Calculated properties

Compound & Space group & Method & Cell volume per atom [Å³/atom] \\
\hline
Na4Lu4SeS7 & R3m & GGA-PBEsol & 21.5 \\
CaCuAs & I4_1md & MACE-MPA-0 (machine-learned potential) & 20.6 \\
Rb2PdBr3I & Amm2 & GGA-PBEsol & 38.0 \\
Ag2Cu4BiAsSe8 & Amm2 & rVV10 & 25.0 \\
Ca2SF2 & P-3m1 & r2SCAN+D3(BJ) & 17.0 \\
Zr3RuZn2 & P4/mmm & HSE & 18.0 \\
BaYSe2H & P4/mmm & PET-OMAD-S (machine-learned potential) & 25.7 \\
GaSiO3 & P-31m & GGA-PBEsol & 11.5 \\